Simulation summary

hybrid DFT (HSE06) run on V_In + H near the interface of a-Al2O3 on a-In3GaZn2O8, 2.3 Å into the amorphous In3GaZn2O8 from interface 1 (remark: one site in one model; the defect moves or rebonds away from this site; the passivant doesn't stay bonded at the defect; not checked against measurements) finished: passivation reaction energy at the midgap Fermi level of amorphous In3GaZn2O8, chemical potential set by H2 molecules (negative if exothermic) = -2.45 eV
r2SCAN with semicore states run on a-InGaZnO4 at a low density of 4.75 g/cm³, Zn atom (bonded to 4 O at 1.90 to 2.16 Å) (the lower in coupling of 2 such), defect-free, quenched sample 1 (remark: such values missed their lab check; a learned potential made the glass) finished: zinc-67 quadrupolar coupling C_Q = 27.9 MHz
HSE06 on r2SCAN geometries run on amorphous In-Zn oxide (In:Zn = 1:5), In atom (with a share of the trapped electrons; neighbours O at 2.19, 2.20, 2.23 and 2.28 Å; nearest metal Zn at 2.91 Å; 1.93 Å from the defect) at an O vacancy (charge 0; the missing O was bonded to 3 In; nearest metals In at 1.8 Å, In at 1.9 Å, In at 2.3 Å, Zn at 3.1 Å and Zn at 3.2 Å) (remark: such values missed their lab check, which had only other elements; a learned potential made the glass) finished: C_Q (e²qQ/h) of ¹¹⁵In = 314 MHz, EFG asymmetry parameter η = 0.16
RPBE//PBE0-D3(BJ) run on gas-phase reaction Al(dmap)(CH3)2 → Al(dmap) + C2H6, dmap: 1-dimethylamino-2-propoxide (remark: not checked against measurements) finished: ΔHr(T = 298 K) = 124.1 kJ/mol
ωB97M-V/C-PCM//B3LYP-D4 run on scission of the Si-N bond of Si(NH2)3-NHSiH3 (a Si3N4 model cluster) by H2F3⁻ in aqueous solution, 3 further explicit waters, etchant at 1 mol/L, associative path (remark: this method missed its lab check) finished: reactant-complex free energy at 25 °C, referenced to the free reactants = 12.2 kJ/mol, first transition-state free energy referenced to the reactants at infinite separation (silicon–fluorine bond formation, 25 °C) = 33.7 kJ/mol, Gibbs free energy at 25 °C of adduct intermediate Int1 referenced to the infinitely separated reactants = -29.5 kJ/mol, TS2 free energy vs. free reactants (2 H transfers, 25 °C) = 11.9 kJ/mol, Gibbs energy ΔG of the 2nd intermediate (addition complex) relative to the infinitely separated reactants at 25 °C = -11.1 kJ/mol, Gibbs free energy change from the isolated reactants to transition state 3 (silicon–nitrogen bond scission) at 25 °C = 14.7 kJ/mol
r2SCAN+rVV10 run on pseudomorphic Pd/Rh(110) finished: lattice misfit of the film to the substrate, relative to the film's own fcc (110) (positive = film under tensile strain) = -2.6 %
r2SCAN-D4//ωB97X-D3(BJ) run on gaseous GaMe2I, name: iododimethylgallium (remark: this method's mean absolute error is over its lab check's limit) finished: first vertical ionization energy = 8.82 eV
PBE0-D3(BJ)//ωB97X-D3(BJ) run on gas-phase dissociative ionization e⁻ + SiBr(NMe2)3 → SiBr(NMe2)2 + NMe2⁺ + 2 e⁻ (remark: not checked against measurements; a ground state's spin is unsure; the ion is taken intact, though it has a lower isomer) finished: thermochemical threshold at 0 K = 12.62 eV
DFT (r2SCAN) run on Σ5 (001) twist grain boundary in fluorite NiSi2 (remark: not checked against measurements; a lower structure may exist) finished: γGB = 0.987 J m-2, V_exc per unit area = 0.32 Å
harmonic transition-state theory on RPBE//rev-vdW-DF2 run on reaction Ti(CH3)Cp2* → Ti(CH3)(Cp)* + (Cp)* on Al-terminated Al3Ti(110) (remark: DFT didn't follow the whole path) finished: log₁₀ of the forward rate constant kf (s⁻¹) at 200 °C = 2.1, log₁₀ of the forward rate constant kf (s⁻¹) at 300 °C = 4.2, log₁₀ of the forward rate constant kf (s⁻¹) at 400 °C = 5.6, log10 of the reverse reaction rate per site in s⁻¹ at unit coverages and 300 °C = 0.9
optB88-vdW//r2SCAN+rVV10 run on amorphous Ta2O5 surface bearing 4.7 OH groups per nm², reaction O-[C3H9Si]* + Ru(EtCp)2 → O-Ru(EtCp)* + [C3H9Si]EtCp (Ru(EtCp)2 = bis(ethylcyclopentadienyl)ruthenium) at a full inhibitor layer of (dimethylamino)trimethylsilane (bound by SiMe3(NMe2) + H* → SiC3H9* + C2H7N; 3.9 per nm²), 1.27 nm² cell (remark: not checked against measurements; crowded by its periodic images; from a constrained structure, not a true saddle; one patch of a glass that a learned potential made; the slab has a lower form) finished: barrier height measured from the adsorbed state = 6.65 eV
DFT (PBEsol) run on tetragonal (P42/nmc) HfO2 with Gd on 3.12% of the cation sites, Sc on 3.12% of the cation sites and compensating vacancies on 1.56% of the O sites, stress-free, one quasi-random Hf30GdScO63 cell (remark: not checked against measurements; the tetragonal cell is distorted, and is tetragonal only on average) finished: pseudocubic short-axis length = 5.058 Å, intermediate pseudo-cubic cell parameter = 5.088 Å, longest pseudocubic axis = 5.164 Å